DFT results

Ga-site Si at the 90° As-core Shockley partial in GaAs (gallium monoarsenide) (F-43m) (Burgers vector 1/6⟨112⟩, line along ⟨110⟩, glide plane (111), core structure: glide set, with the double-period reconstruction, one defect per 16.0 Å of line) was studied in dielectric-dependent r2SCAN hybrid on r2SCAN geometries (remark: the same calculation in r2SCAN missed its lab check in Si; includes the potential of a charged line, which depends on the cell), where its defect–dislocation binding energy for q = +1, positive for attraction equals 0.04 eV.

Al(C2H5)2(EtCp) adsorbed on Al/Ir-terminated IrAl(110) was studied in detailed balance with unit sticking on rev-vdW-DF2 (remark: this method missed its lab check on binding energies), where its log10(k_des/s⁻¹) at 200 °C equals -13.7, its log10(k_des/s⁻¹) at 300 °C equals -7.5 and its log10(k_des/s⁻¹) at 400 °C equals -3.2.

wurtzite AlN with In on 16.7% of the cation sites ((0001) film at +3% biaxial strain, one quasi-random Al40In8N48 cell, uniform polarization reversal through the layered hexagonal structure) was studied in r2SCAN+rVV10, where its V‡ per cation site equals 20.63 Å³, its lattice parameter ratio c/a of the transition-state structure equals 1.366 and its theoretical bandgap (at the transition state) equals 2.8 eV.

A C atom (in CO; bonded to O, and to O of the surface) of reacted dicobalt hexacarbonyl tert-butylacetylene (split into C10H10Co2O4 (on Ir), CO (on Ir and O) and CO2 (with O from the slab, with no bond to the surface)) on Ir(111)-(2×2) with 0.25 ML of O in fcc sites (adsorption density 0.98 nm⁻²) was studied in PBEsol ΔSCF on r2SCAN+rVV10 geometries (remark: not checked against measurements; other products may be lower), where its core-level C 1s binding-energy shift (relative to C bonded to O and Co in gaseous CCTBA, after adding the adsorbate-free surface's work function) equals 1.09 eV.

a free-standing (-101) slab of monoclinic (P21/c) ZrO2 with 8 cation layers (NH3 coverage of 3 per 35 Å² on each side) was studied in one-shot HSE06 on r2SCAN+rVV10 orbitals and geometries (remark: this method missed its lab check; some molecules are loosely bound and turn easily; sensitive to the arrangement of H; the k-mesh can miss a band edge), where its depth of the bulk valence band maximum below the higher of the two surface vacuum levels equals 5.60 eV and its ionization energy from the bulk VBM at the surface with the lower vacuum level equals 5.12 eV.

F-43m 3C-SiC with B impurities filling 6.25% of the Si sites (N_B = 3.0×10²¹ cm⁻³) (periodic neutral impurities, r2SCAN lattice of the undoped host) was studied in r2SCAN (remark: the same calculation in HSE06 missed its lab check), where its SOC correction to m*_opt for the undoped host with rigid bands filled to the same hole density equals 0.0 %.

H diffusion in fcc Rh (bulk) was studied in RPBE (remark: the same calculation in r2SCAN missed its lab check), where its E(substitutional H) − E(most stable H state there) equals 1.29 eV and its energy of H in the interstitial position above its ground-state configuration there equals 0.00 eV.

Pca2₁ HfO2 with 3.12% Ba on cation sites, compensated by vacancies on 1.56% of O sites ((001) layer under equibiaxial strain of -2%, one Hf31BaO63 special quasi-random cell, domain-wall-free switching with interchange of spacer and polar sublayers) was studied in r2SCAN (remark: the same calculation in r2SCAN+rVV10 missed its lab check; real films switch at far lower fields), where its forward-switching intrinsic Ec, from the steepest gradient of the energy–polarization path equals 17.5 MV/cm and its homogeneous-switching coercive field from the path's steepest slope, backward equals 15.2 MV/cm.